{"formula": "intermetallic ScFeRhIr", "sg": "F-43m", "xc": "r2SCAN", "unscreened plasma energy of free electrons [eV]": 3.76, "lowest plasmon [eV]": 13.04, "plasmonic quality −ε1/ε2 at 633 nm": 0.03, "sunlight absorbed by an opaque piece [%]": 41, "daylight through a 10 nm film [%]": 20, "mean interband ε2 from 800 to 2500 nm": 40}
{"formula": "LiAgAt2", "sg": "P3m1", "xc": "r²SCAN+rVV10 shifted to the HSE06 gap", "refractive index at long wavelengths": 2.12, "electronic permittivity": 4.51, "refractive index at 589 nm": 2.28, "birefringence at long wavelengths": 0.005, "birefringence at 589 nm": 0.048, "onset of direct absorption at 1 per μm [eV]": 2.32}
{"formula": "RbBr2Cl", "sg": "R3m", "xc": "r²SCAN+rVV10 shifted to the HSE06 gap", "refractive index at long wavelengths": 1.99, "electronic permittivity": 3.98, "refractive index at 589 nm": 2.10, "birefringence at long wavelengths": 0.914, "birefringence at 589 nm": 1.107, "onset of direct absorption at 1 per μm [eV]": 3.50}
{"formula": "strontium yttrium telluride SrY2Te4", "sg": "Cmcm", "xc": "r²SCAN+rVV10", "energy of formation [eV/atom]": -1.8}
{"formula": "strontium palladium tin arsenide Sr2Pd3SnAs4", "sg": "P-4m2", "case": "119Sn Mössbauer resonance", "xc": "r2SCAN", "isomer shift against CaSnO3 or SnO2 (Sn) [mm/s]": 2.42, "quadrupole splitting (Sn) [mm/s]": 0.98, "field gradient Vzz (Sn) [×10²¹ V/m²]": -11.8, "field gradient's asymmetry (Sn)": 0.00}
{"formula": "intermetallic TiZn2", "sg": "Fd-3m", "xc": "r2SCAN", "interband ε2 (0.5 eV)": 51, "interband ε2 (0.75 eV)": 35, "interband ε2 (1 eV)": 39, "interband ε2 (1.25 eV)": 27, "interband ε2 (1.5 eV)": 26, "interband ε2 (2 eV)": 19}
{"formula": "intermetallic Y12Zn6Sn", "sg": "Im-3", "xc": "r2SCAN", "field gradient Vzz (Y) [×10²¹ V/m²]": -4.24, "field gradient's asymmetry (Y)": 0.29, "field gradient Vzz (Zn) [×10²¹ V/m²]": -3.86, "field gradient's asymmetry (Zn)": 0.20, "quadrupole coupling size (Zn) [MHz]": 11.4, "highest NQR line (Zn) [MHz]": 3.39}
{"formula": "ordered Hf0.5Ti0.5CuSi2", "sg": "P4mm", "xc": "r2SCAN", "mean interband ε2 from 800 to 2500 nm": 27}
{"formula": "HfZrAu2Ga2", "sg": "P-6m2", "xc": "r2SCAN", "elastic constant (C11) [GPa]": 258, "elastic constant (C12) [GPa]": 131, "elastic constant (C13) [GPa]": 83.3, "elastic constant (C33) [GPa]": 195, "elastic constant (C44) [GPa]": 83.1}
{"formula": "intermetallic CrAl", "sg": "P4/nmm", "xc": "r2SCAN", "nearest neighbours (Cr–Cr) [Å]": 2.52, "nearest neighbours (Cr–Al) [Å]": 2.60}
{"formula": "intermetallic Ba5SrCa5", "sg": "P-6m2", "xc": "r2SCAN", "mean Bader basin volume (Ba) [Å³]": 52.6, "mean Bader basin volume (Sr) [Å³]": 79.7, "mean Bader basin volume (Ca) [Å³]": 58.2}
{"formula": "KBiP2S7", "sg": "P2_1/c", "xc": "r²SCAN+rVV10", "electrons per atom (filled shells, S 3p)": 4.6, "band centre from the valence band top (filled shells, S 3p) [eV]": -2.14}